Calculated properties

* SiH3(NMe2) adsorbed on amorphous SiO2 with 4.1 OH per nm², coverage 0.69 × 10¹⁴ cm⁻², molecular state: RPBE-D3//r2SCAN+rVV10 (remark: the same calculation in r2SCAN+rVV10 missed its lab check; one small patch, and a learned potential made the glass; the surface is metastable, as it has a lower form) adsorption energy, negative when adsorption is favourable -0.86 eV
* CO2 adsorbed on bare Si(100), with buckled dimers (p(2×2)), coverage 0.85 per nm², intact: rev-vdW-DF2//r2SCAN+rVV10 (remark: the same calculation in r2SCAN+rVV10 missed its lab check) adsorption energy, negative when adsorption is favourable -1.03 eV